1. Q³ α-cristobalite SiO2(101) surface (4.9 SiOH nm⁻²), band of the rock of CH3 bonded to C (mixed with the rock of CH2 bonded to C and O; the 3rd highest in wavenumber of 3 such; one mode per cell) at the reacting site after the step O-H* + SiMe3(OEt) → O-SiMe2(OEt)* + CH4, A_cell = 1.6 nm²: r²SCAN+rVV10 (remark: such values missed their lab check in r2SCAN+rVV10; the product may have lower forms) harmonic wavenumber 820 cm⁻¹, ω_harm (D in place of H) 599 cm⁻¹
2. wurtzite GaN (P63mc), B on Ga's site next to interstitial Ga, charge 0, Cs symmetry, local vibrational mode: the 2nd highest of 4, mostly of atoms other than the defect's B: HSE06 at r²SCAN's lattice harmonic wavenumber 787 cm⁻¹
3. uncovered (110) face of molybdenum, gain peak (mostly the wag of CH2 bonded to C and three Mo) in the infrared difference spectrum (after less before, reacting groups only, field normal to the surface, 20 cm-1 line width) of the step ZnEt2 → ZnEt* + Et*, A_cell = 1.1 nm²: r²SCAN+rVV10 (remark: such values missed their lab check in r2SCAN+rVV10; the product may have lower forms) harmonic wavenumber 1194 cm⁻¹
4. OH-terminated amorphous HfO2 (6.7 OH nm⁻²), band of the bend of OH bonded to two Hf (the 4th highest in wavenumber of 6 such; 2 modes per cell), A_cell = 1.2 nm²: rev-vdW-DF2 (remark: such values missed their lab check in r2SCAN+rVV10; one small patch, and a learned potential made the glass) mean harmonic wavenumber weighted by IR intensity 729 cm⁻¹
5. β-Si3N4(0001) with 6.0 NH2 and 6.0 NH per nm², band of the umbrella of CH3 bonded to C (mixed with the wag of CH2 bonded to C and N; one mode per cell) at the reacting site after the step N-Hf(NH2)(NEtMe)2* + NH3 → N-Hf(NH2)2(NEtMe)* + HNEtMe (earlier: Hf(NEtMe)4 binds at N-H and loses NEtMe as HNEtMe, then NH3 replaces the grafted group's NEtMe with NH2, releasing HNEtMe), 1.5 nm² cell: r²SCAN+rVV10 (remark: such values missed their lab check in r2SCAN+rVV10; the product may have lower forms) harmonic wavenumber 1365 cm⁻¹
6. uncovered (0001) face of ruthenium, band of the symmetric C-H stretch of CH3 bonded to C (one mode per cell) at the reacting site after the step AlMe2(OiPr) → AlMe(OiPr)* + Me*, A_cell = 1.0 nm²: r²SCAN+rVV10 (remark: such values missed their lab check in r2SCAN+rVV10; the product may have lower forms) harmonic wavenumber 3019 cm⁻¹, Morse-estimated fundamental ν_01 2891 cm⁻¹, ω_harm (D in place of H) 2169 cm⁻¹
7. Si(100)-(2×1)-H phase with all dimers doubly occupied as H–Si–Si–H, band of the Si-Cl stretch of Cl bonded to Si (one mode per cell) at the reacting site after the step Si-H* + HfCl4 → Si-Cl* + HfHCl3, A_cell = 1.2 nm²: r²SCAN+rVV10 (remark: the product may have lower forms) harmonic wavenumber 523 cm⁻¹
8. OH-terminated amorphous InGaZnO4 (6.9 OH nm⁻²), band of the bend of OH bonded to Ga and In (one mode per cell) at the reacting site before the step O-H* + ZnEt2 → O-ZnEt* + C2H6, A_cell = 1.2 nm²: r²SCAN+rVV10 (remark: such values missed their lab check in r2SCAN+rVV10; one small patch, and a learned potential made the glass) harmonic wavenumber 818 cm⁻¹, ω_harm (D in place of H) 646 cm⁻¹